Computed values

When Ru(Me-amd)2(CO)2 adsorbed on Al-terminated RuAl(100) precovered with 13.6 H per nm² (1.61 nm² cell, Me-amd: N,N'-dimethylacetamidinate) is calculated with rev-vdW-DF2, the shortest bond from adsorbate Ru to surface Al is 2.93 Å, the shortest bond from adsorbate N to surface Al is 1.96 Å, the shortest bond from adsorbate C to surface Al is 2.04 Å, the shortest bond from adsorbate O to surface Al is 1.98 Å, the longest Ru-N bond length within the adsorbate is 2.11 Å and the longest C-N bond length within the adsorbate is 1.47 Å.